Computed values

r²SCAN run on CrB-type manganese monoboride finished: formation energy = -0.46 eV/atom; vs expt.: MnB (Pnma): formation enthalpy = -75.31 kJ/mol (298 K)
r²SCAN run on Mn2GeN3 (space group Cmc21), (001) surface finished: surface energy = 1.23 J/m2
r²SCAN run on KCaAg8Au2 (space group Pmmm) finished: phonon-limited resistivity at 300 K = 9.3 μΩ cm
Boltzmann equation in r²SCAN run on Be3AlN3 (space group P63/mmc), temperature: 300, grain: 20 finished: mean lattice thermal conductivity at 300 K by the Boltzmann equation in r2SCAN = 24.06 W/(m K), lattice thermal conductivity in its worst direction at 300 K by the Boltzmann equation in r2SCAN = 16.95 W/(m K), ratio of the best direction's lattice thermal conductivity to the worst's at 300 K by the Boltzmann equation in r2SCAN = 1.63, mean width of the phonons, as a share of their frequency, at 300 K by the Boltzmann equation in r2SCAN = 1.40 %, share of the lattice thermal conductivity that is tunnelling between modes at 300 K by the Boltzmann equation in r2SCAN = 3.00 %, mean lattice thermal conductivity in r2SCAN at 300 K in grains of 20 nm = 12.3 W/(m K)
PBEsol run on V4N5 (space group P63/mmc) finished: shear modulus = 232 GPa, Young's modulus = 568 GPa
r²SCAN+U run on NbTaCu2O6 (space group C2/m) finished: bulk modulus = 60 GPa
r²SCAN run on ZrCaSe2 (space group R-3m) finished: ratio of the second-greatest to the greatest of the three principal plasma energies = 1, share of sunlight that a flat surface absorbs = 49 %, transmittance of daylight through a film 200 nm thick = 0.00 %, plasmonic quality −ε1/ε2 at 555 nm = 0.27, reflectance at 555 nm = 43 %, contrast of the reflectance between polarisations at 555 nm = 11 points
HSE06 run on Cs4Hg3ZnIn2Al2Te12 (space group C2/c) finished: theoretical least direct gap = 1.90 eV
B3LYP run on SnTi3O8 (space group P2/m) (remark: without LO-TO splitting) finished: highest zone-center phonon frequency = 779 cm-1
r²SCAN+U run on CuBa2O3 (space group Cmcm) finished: volume = 17.1 Å³/atom
r²SCAN+rVV10, for its lowest face run on In3Se4 (space group R-3m) finished: surface energy = 0.14 J/m², work function = 5.17 eV
r²SCAN run on Mn2BaGe2 (space group I4/mmm), (105) surface finished: surface energy = 0.86 J/m2
r²SCAN run on Ni3Be2Si (space group P-3m1) finished: shear modulus = 76 GPa, Young's modulus = 203 GPa
r²SCAN run on AgPd (space group P63/mmc) finished: mean linear thermal expansion at 300 K in the full quasi-harmonic approximation by r2SCAN = 16.5 10⁻⁶/K, share of the positive part of the expansion at 300 K that modes with a negative Grüneisen parameter cancel, by r2SCAN = 0.00 %
PBEsol run on PdK2O2 (space group Immm) finished: formation energy = -1.08 eV/atom
r²SCAN run on ZnBe31O32 (space group P-4m2) finished: lattice thermal conductivity along a at 300 K by the Boltzmann equation in r2SCAN = 76.86 W/(m K), lattice thermal conductivity along b at 300 K by the Boltzmann equation in r2SCAN = 76.86 W/(m K), lattice thermal conductivity along c at 300 K by the Boltzmann equation in r2SCAN = 161.49 W/(m K), free path beyond which half of the heat is carried at 300 K by the Boltzmann equation in r2SCAN = 64.4 nm, mean lattice thermal conductivity with one isotope of each element at 300 K by the Boltzmann equation in r2SCAN = 108.50 W/(m K), share of the heat-carrying phonons' scattering that is by four-phonon collisions at 300 K by the Boltzmann equation in r2SCAN = 3.4 %